Calculated properties

At the r2SCAN+rVV10 with HSE06 band edges level, cubic MgO(100) on a hexagonal CuAlO2(10-10) substrate shows a band offset VBM(MgO) − VBM(CuAlO2) of -0.120 eV and a band offset CBM(MgO) − CBM(CuAlO2) of 3.07 eV.
According to r2SCAN+rVV10 with HSE06 band edges, orthorhombic BaZnOS(001) on a trigonal CaMg2As2(0001) substrate has a band offset VBM(BaZnOS) − VBM(CaMg2As2) of -0.343 eV and a band offset CBM(BaZnOS) − CBM(CaMg2As2) of 1.19 eV.
At the r2SCAN+rVV10 with HSE06 band edges level, rhombohedral RbDyO2(10-14) on a tetragonal Ga2Te5(121) substrate, lattice match 2 (remark: 4f levels left out) shows a band offset VBM(RbDyO2) − VBM(Ga2Te5) of -0.591 eV and a band offset CBM(RbDyO2) − CBM(Ga2Te5) of 2.95 eV.
According to r2SCAN+rVV10 with HSE06 band edges, cubic ZrOS(110) on a cubic ZnSe(110) substrate has a band offset VBM(ZrOS) − VBM(ZnSe) of -1.27 eV and a band offset CBM(ZrOS) − CBM(ZnSe) of -0.132 eV.
According to r2SCAN+rVV10 with HSE06 band edges, cubic Ge(110) on an orthorhombic CrSBr(001) substrate has a band offset VBM(Ge) − VBM(CrSBr) of 1.51 eV and a band offset CBM(Ge) − CBM(CrSBr) of 0.451 eV.
At the r2SCAN+rVV10 with HSE06 band edges level, Cmc21 Cs2Se3(010) on P-4m2 AlInAs2(001) [zincblende (100)] shows a band offset VBM(Cs2Se3) − VBM(AlInAs2) of -1.30 eV and a band offset CBM(Cs2Se3) − CBM(AlInAs2) of -1.06 eV.
According to r2SCAN+rVV10 with HSE06 band edges, orthorhombic GeSe(100) on a rhombohedral Ga2O3(10-11) substrate has a band offset VBM(GeSe) − VBM(Ga2O3) of 3.68 eV and a band offset CBM(GeSe) − CBM(Ga2O3) of 0.373 eV.
At the r2SCAN+rVV10 with HSE06 band edges level, tetragonal InGaP2(100) [zincblende (110)] on an orthorhombic Ag2SeO4(011) substrate shows a band offset VBM(InGaP2) − VBM(Ag2SeO4) of 1.29 eV and a band offset CBM(InGaP2) − CBM(Ag2SeO4) of 1.04 eV.
At the r2SCAN+rVV10 with HSE06 band edges level, orthorhombic Bi2Al4O9(100) on a monoclinic Al2O3(100) substrate shows a band offset VBM(Bi2Al4O9) − VBM(Al2O3) of 2.11 eV and a band offset CBM(Bi2Al4O9) − CBM(Al2O3) of -0.667 eV.
At the r2SCAN+rVV10 with HSE06 band edges level, rhombohedral GeTe(11-20) on a cubic PbSe(110) substrate shows a band offset VBM(GeTe) − VBM(PbSe) of 0.527 eV and a band offset CBM(GeTe) − CBM(PbSe) of 0.921 eV.
At the r2SCAN+rVV10 with HSE06 band edges level, cubic BP(110) on a tetragonal CuGaSe2(110) substrate shows a band offset VBM(BP) − VBM(CuGaSe2) of 0.222 eV and a band offset CBM(BP) − CBM(CuGaSe2) of 0.808 eV.
At the r2SCAN+rVV10 with HSE06 band edges level, hexagonal SrIn2P2(0001) on a cubic InP(111)B substrate, lattice match 2 shows a band offset VBM(SrIn2P2) − VBM(InP) of 0.540 eV and a band offset CBM(SrIn2P2) − CBM(InP) of 0.161 eV.
At the r2SCAN+rVV10 with HSE06 band edges level, tetragonal CuInSe2(101) on a hexagonal Si3N4(11-20) substrate shows a band offset VBM(CuInSe2) − VBM(Si3N4) of 1.94 eV and a band offset CBM(CuInSe2) − CBM(Si3N4) of -3.10 eV.
At the r2SCAN+rVV10 with HSE06 band edges level, P-4m2 InGaP2(100) [zincblende (110)] on Pnma MoO3(100) shows a band offset VBM(InGaP2) − VBM(MoO3) of 2.77 eV and a band offset CBM(InGaP2) − CBM(MoO3) of 1.34 eV.
At the r2SCAN+rVV10 with HSE06 band edges level, trigonal Er2O2Se(01-11) on a tetragonal CsAgO(110) substrate (remark: 4f levels left out) shows a band offset VBM(Er2O2Se) − VBM(CsAgO) of 1.43 eV and a band offset CBM(Er2O2Se) − CBM(CsAgO) of 1.67 eV.
At the r2SCAN+rVV10 with HSE06 band edges level, monoclinic PrCuS2(001) on a hexagonal LaSeF(0001) substrate (remark: 4f levels left out) shows a band offset VBM(PrCuS2) − VBM(LaSeF) of 1.25 eV and a band offset CBM(PrCuS2) − CBM(LaSeF) of 0.860 eV.